First-principles data

CsCuO (Cmcm), holes; r2SCAN + spin-orbit coupling (remark: The undoped crystal's own electrons and holes change the coefficient by 10 μV/K or more up to 10¹⁸ per cm³ at 900 K, and the second set's often at heavier doping and lower temperature too. Those values hang on the gap, and on giving electrons and holes the same relaxation time. r2SCAN usually makes a gap too narrow. HSE06 gives these bands a gap of 2.20 eV); peak thermoelectric power factor per relaxation time at 300 K: 24 ×10¹⁰ W/(m K² s); peak thermoelectric power factor per relaxation time at 600 K: 44 ×10¹⁰ W/(m K² s); peak thermoelectric power factor per relaxation time at 900 K: 55 ×10¹⁰ W/(m K² s)
ε-V4Ag2O11 (No. 12); DFT-HSE06; high-frequency dielectric constant: 5.43; refractive index n: 2.33; birefringence: 0.166; electronic zero-frequency reflectivity R(0): 0.160; optical polarizability: 29.0 Å³ per formula unit
VSbO4 (No. 109), temp. 600 K; DFT-r2SCAN; upper cut-off frequency enclosing 50% of the integrated spectral thermal conductivity κ(ω) for 100 nm grains: 119 cm⁻¹; upper cut-off frequency enclosing 90% of the integrated spectral thermal conductivity κ(ω) for 100 nm grains: 295 cm⁻¹
BiSr4NTe (No. 107), p-type transport; HSE06 + spin-orbit coupling; maximum power factor per unit relaxation time (PF/τ) for Seebeck magnitudes ≥ 100 μV/K at 300 K: 2.9 ×10¹⁰ W/(m K² s); maximum power factor per unit relaxation time (PF/τ) for Seebeck magnitudes ≥ 100 μV/K at 600 K: 12 ×10¹⁰ W/(m K² s)
ilmenite-type SnMgO3 (No. 148), p-type transport; r2SCAN + spin-orbit coupling; Seebeck coefficient S at T = 300 K and doping concentration 1e+18 cm⁻³: 758 uV/K; Seebeck coefficient S at T = 300 K and doping concentration 1e+19 cm⁻³: 559 uV/K; Seebeck coefficient S at T = 300 K and doping concentration 1e+20 cm⁻³: 363 uV/K; Seebeck coefficient S at T = 300 K and doping concentration 1e+21 cm⁻³: 179 uV/K
NiGdSi2 (No. 63), Ni 2p core-level photoemission, reference: NiAl, in space group 221; DFT-r2SCAN; electron binding energy with the Fermi level taken as zero: 853.19 eV; core-level shift (CLS): 0.39 eV; core-level shift in the initial-state approximation: 0.36 eV; final-state contribution to the CLS: 0.03 eV
Ir2Si (Pnma); DFT-r2SCAN; vibrational free energy at 50 K: 36 meV per atom; vibrational free energy at 100 K: 33 meV per atom; vibrational free energy at 200 K: 16 meV per atom; vibrational free energy at 298 K: -11 meV per atom; vibrational free energy at 600 K: -136 meV per atom; vibrational free energy at 1000 K: -360 meV per atom
ordered AgIn0.5Al0.5O2 (No. 164), temp. 300 K; DFT-r2SCAN; cubic anharmonicity of the forces at classical thermal amplitudes as a percentage of the harmonic term: 17; % of heat-carrying phonon scattering from 4ph processes: 14; percent of lattice heat conduction due to interband phonon tunneling: 1
MnNi2GeO6 (No. 146); r2SCAN+U (remark: without LO-TO splitting); highest phonon wavenumber at q = 0 (without LO–TO splitting): 718 cm⁻¹
BiMgBa2As (No. 36); r2SCAN+rVV10 and r2SCAN; strongest IR peak position: 225 cm⁻¹; integrated intensity of the strongest infrared absorption band: 275 km/mol; sum of infrared (IR) band intensities: 1197 km/mol; frequency of the highest polar LO mode: 245 cm⁻¹
CuSr2O2Cl (No. 166); DFT-r2SCAN; per-axis rms displacement of Sr atoms from equilibrium at 0 K: 0.044 Å; per-axis rms displacement of Cu atoms from equilibrium at 0 K: 0.049 Å; per-axis rms displacement of O atoms from equilibrium at 0 K: 0.060 Å; per-axis rms displacement of Cl atoms from equilibrium at 0 K: 0.060 Å
BeZrSi (No. 194), p-type transport; r2SCAN + spin-orbit coupling (remark: The undoped crystal's own electrons and holes change the coefficient by 10 μV/K or more up to 10²¹ per cm³ at 300 K, up to 10²¹ at 600 K and up to 10²¹ at 900 K, and the second set's often at heavier doping and lower temperature too. Those values, of which some even have their sign reversed, hang on the overlap, and on giving electrons and holes the same relaxation time. HSE06 gives these bands no gap); Seebeck coefficient S at T = 600 K and doping concentration 1e+18 cm⁻³: -15 uV/K; Seebeck coefficient S at T = 600 K and doping concentration 1e+19 cm⁻³: -14 uV/K; Seebeck coefficient S at T = 600 K and doping concentration 1e+20 cm⁻³: -9 uV/K; Seebeck coefficient S at T = 600 K and doping concentration 1e+21 cm⁻³: 36 uV/K
PS2 (No. 5); r2SCAN+rVV10; average second-order on-site IFC of P atoms: 199 N/m; average second-order on-site IFC of S atoms: 152 N/m
LaAuSb2 (P4/nmm); r2SCAN + spin-orbit coupling (remark: The undoped crystal's own electrons and holes change the coefficient by 10 μV/K or more up to 10²¹ per cm³ at 300 K, up to 10²¹ at 600 K and up to 10²¹ at 900 K, and the second set's often at heavier doping and lower temperature too. Those values, of which some even have their sign reversed, hang on the overlap, and on giving electrons and holes the same relaxation time. r2SCAN can close a real gap. HSE06 gives these bands no gap); relaxation-time-normalized electrical conductivity of the undoped crystal parallel to the a axis at 300 K: 530 ×10¹⁸ per Ω m s; relaxation-time-normalized electrical conductivity of the undoped crystal parallel to the a axis at 600 K: 520 ×10¹⁸ per Ω m s; relaxation-time-normalized electrical conductivity of the undoped crystal parallel to the a axis at 900 K: 510 ×10¹⁸ per Ω m s; undoped electrical conductivity over relaxation time along the c axis at 300 K: 36 ×10¹⁸ per Ω m s; undoped electrical conductivity over relaxation time along the c axis at 600 K: 38 ×10¹⁸ per Ω m s; undoped electrical conductivity over relaxation time along the c axis at 900 K: 40 ×10¹⁸ per Ω m s
ZnNa2Si3O8 (No. 4); DFT-r2SCAN; NLO coefficient d_powder: 0.13 pm/V; largest nonlinear optical coefficient d with fundamental and second harmonic polarised in the same direction: 0.22 pm/V; Miller's delta: 0.040 pm/V
L10 AgSbTe2; r2SCAN+rVV10; formation enthalpy: 0.0 eV per atom [experiment: AgSbTe2 (Fm-3m): formation enthalpy -44.5 kJ/mol (298 K, EMF)]
ordered Cd0.5Zn0.5O (No. 33), electrons as charge carriers; r2SCAN + spin-orbit coupling (remark: The undoped crystal's own electrons and holes change the coefficient by 10 μV/K or more up to 10¹⁸ per cm³ at 600 K and up to 10¹⁸ at 900 K, and the second set's often at heavier doping and lower temperature too. Those values hang on the gap, and on giving electrons and holes the same relaxation time. r2SCAN usually makes a gap too narrow. HSE06 gives these bands a gap of 1.59 eV); Seebeck coefficient S at T = 600 K and doping concentration 1e+18 cm⁻³: -303 uV/K; Seebeck coefficient S at T = 600 K and doping concentration 1e+19 cm⁻³: -147 uV/K; Seebeck coefficient S at T = 600 K and doping concentration 1e+20 cm⁻³: -53 uV/K
SnF3 (Fm-3m); DFT-r2SCAN (remark: has imaginary modes); frequency of the highest polar LO mode: 583 cm⁻¹
ordered InSe0.5S0.5 (No. 156); HSE06 + spin-orbit coupling; Seebeck coefficient at zero doping and 600 K with 1/τ(E) ∝ DOS(E): -858 uV/K; Seebeck coefficient at zero doping and 900 K with 1/τ(E) ∝ DOS(E): -575 uV/K
MgB2O4 (No. 15); DFT-r2SCAN; phonon cut-off frequency ν_max: 1284 cm⁻¹; highest longitudinal-optic mode frequency at the Brillouin zone centre: 1284 cm⁻¹; average phonon frequency ⟨ω⟩: 625 cm⁻¹; Debye temperature Θ_D based on the mean phonon frequency ⟨ω⟩: 1199 K; maximum phonon gap width Δω_max: 0 cm⁻¹; zero-point energy correction: 116.3 meV per atom
Tb2SrO4 (No. 62); DFT-r2SCAN; ε_s: 20
GaIn2As3 (No. 119); r2SCAN + spin-orbit coupling (remark: The undoped crystal's own electrons and holes change the coefficient by 10 μV/K or more up to 10¹⁹ per cm³ at 600 K and up to 10¹⁹ at 900 K, and the second set's often at heavier doping and lower temperature too. Those values, of which some even have their sign reversed, hang on the gap, and on giving electrons and holes the same relaxation time. r2SCAN usually makes a gap too narrow. HSE06 gives these bands a gap of 0.49 eV); carrier concentration n = p in the undoped material at 300 K: 2.3e+16 per cm³; carrier concentration n = p in the undoped material at 600 K: 4.7e+17 per cm³; carrier concentration n = p in the undoped material at 900 K: 1.9e+18 per cm³
KZnBe3F9 (P-6c2); DFT-r2SCAN; stiffness matrix element C11: 84.2 GPa; stiffness matrix element C12: 33.6 GPa; stiffness matrix element C13: 39.1 GPa; stiffness matrix element C33: 86.6 GPa; stiffness matrix element C44: 23.3 GPa
tavorite-type LiNiSO4F; r2SCAN+U and HSE06; ε_s: 7
cubic double perovskite BiNaRb2F6, electrons as charge carriers; HSE06 + spin-orbit coupling; Seebeck coefficient S at T = 300 K and doping concentration 1e+18 cm⁻³: -677 uV/K; Seebeck coefficient S at T = 300 K and doping concentration 1e+19 cm⁻³: -479 uV/K; Seebeck coefficient S at T = 300 K and doping concentration 1e+20 cm⁻³: -285 uV/K; Seebeck coefficient S at T = 300 K and doping concentration 1e+21 cm⁻³: -119 uV/K
BaO2 (C2/c), holes; r2SCAN + spin-orbit coupling; Seebeck coefficient S at T = 900 K and doping concentration 1e+18 cm⁻³: 891 uV/K; Seebeck coefficient S at T = 900 K and doping concentration 1e+19 cm⁻³: 693 uV/K; Seebeck coefficient S at T = 900 K and doping concentration 1e+20 cm⁻³: 495 uV/K; Seebeck coefficient S at T = 900 K and doping concentration 1e+21 cm⁻³: 298 uV/K
Nb6Sr7O21 (No. 148); DFT-r2SCAN (remark: has imaginary modes; without LO-TO splitting); highest phonon wavenumber at q = 0 (without LO–TO splitting): 832 cm⁻¹
IrRuMg4Ge2 (No. 187); DFT-r2SCAN; plasma frequency along the a axis: 6.0 eV; c-axis plasma frequency: 2.4 eV
MgCu2SiSeS3 (No. 8), electrons as charge carriers; HSE06 + spin-orbit coupling; peak thermoelectric power factor per relaxation time at 300 K: 10 ×10¹⁰ W/(m K² s); peak thermoelectric power factor per relaxation time at 600 K: 33 ×10¹⁰ W/(m K² s); peak thermoelectric power factor per relaxation time at 900 K: 62 ×10¹⁰ W/(m K² s)
rocksaline MoMgN2; DFT-r2SCAN; orientationally averaged static dielectric constant ε(0): 15.2; average polar phonon energy: 67 meV; mean phonon frequency: 57 meV
Lu(CH3ON)2(HCO2)3 (No. 5); DFT-r2SCAN (remark: signs depend on the cell's orientation); piezoelectric tensor component e14: 0.06 C m⁻²; piezoelectric tensor component e16: 0.03 C m⁻²; piezoelectric tensor component e21: 0.14 C m⁻²; piezoelectric tensor component e22: 0.24 C m⁻²; piezoelectric tensor component e23: 0.06 C m⁻²; piezoelectric tensor component e25: 0.11 C m⁻²
ordered InSn0.5Si0.5P2 (No. 42), temp. 300 K; DFT-r2SCAN (remark: metallic, and in good metals electrons carry most of the heat; the lattice part leaves out scattering by electrons, so may be too high); lattice component of thermal conductivity (κ_l): 8.2 W/mK; lattice thermal conductivity κ_l in the absence of isotopic disorder: 8.4 W/mK; κ_L at 100 nm grain size: 3.7 W/mK; phonon thermal diffusivity D_ph: 5.3 mm²/s; heat capacity at constant volume (C_v): 1.56 MJ/(m³ K); C_v-weighted anharmonic phonon linewidth as % of frequency: 1.1